[HSE06 on r²SCAN geometries] amorphous In-Zn-O with In:Zn = 5:1, In atom (neighbours O at 2.12, 2.14, 2.16, 2.17, 2.19 and 2.28 Å; nearest metal In at 3.13 Å; 2.7 Å from the defect) at interstitial H (charge +1; as a hydroxyl; nearest metals In at 2.6 Å, In at 2.7 Å, In at 2.7 Å, In at 2.8 Å and In at 2.8 Å) (remark: such values missed their lab check, which had only other elements; a learned potential made the glass): C_Q (e²qQ/h) of ¹¹⁵In = -116 MHz, quadrupole asymmetry parameter η = 0.76